BeCu2GeS4 [I-4], -0.5% biaxial strain in the (001) plane / GGA-PBEsol / theoretical VBM–CBM gap 0.9 eV